Q: What does DFT (r2SCAN) give for an O atom (bonded to 1 In, 1 Ga and 1 Zn; 3.79 Å from the defect) at an O vacancy (charge 0; the missing O was bonded to 2 In, 1 Ga and 1 Zn; nearest metals Zn at 1.8 Å, In at 1.9 Å, In at 2.7 Å, Ga at 3.3 Å and Ga at 3.5 Å) in InGaZnO4 (amorphous, quench rate = 270 K/ps) (remark: such values missed their lab check; a learned potential made the glass; includes a lasting rearrangement of the glass)?
A: The oxygen-17 quadrupolar coupling C_Q is 3.50 MHz and the asymmetry parameter η of the electric field gradient tensor is 0.38.

Q: What does hybrid DFT (HSE06) give for Ti on Hf's site near the interface of amorphous HfO2 on amorphous SiO2 (0.4 Å into the amorphous HfO2 from interface 2, at a site bonded to 7 O, Fermi level at the VBM of amorphous HfO2, against hcp Ti and hcp Hf) (remark: one site in one model; includes a wider rearrangement of the stack; not converged with the cell's size; a hybrid's energy for a metal is a doubtful reference; not checked against measurements)?
A: The E_form(q = -3) is 14.08 eV and the E_form(q = -4) is 19.28 eV.